First-principles data

Formula	Space group	Case	Method	Remark	Result
4H-silicon carbide	P63mc, #186	Be_Si-Be_Si associate, 4H polytype, charge -1, spin 1/2, on the hexagonal site of Si and the hexagonal site of Si, about C1 symmetry, nucleus: C with 1 Be at 1.80 Å and 3 Si at 1.84 to 1.86 Å, 3.21 Å from the atom with the most spin	DFT-HSE06	-	isotropic HFCC for ¹³C 14.5 MHz; anisotropic ¹³C HFC A_aniso (A∥ = A_iso + 2A_aniso) 6.67 MHz; Voronoi spin population of the atom 0.062 electrons; PAW-sphere s spin population of the atom 0.003 electrons; PAW-sphere p spin population of the atom 0.037 electrons
C	Fd-3m	Zn on C's site, charge +1, spin 3/2, about Td symmetry, nucleus: C with 4 C at 1.53 to 1.54 Å, 3.72 Å from the atom with the most spin, mean of 12 alike	r2SCAN on HSE06 geometries	in a test radical the isotropic part was over 25% off the all-electron value	isotropic HFCC for ¹³C 1.67 MHz; anisotropic ¹³C HFC A_aniso (A∥ = A_iso + 2A_aniso) 0.62 MHz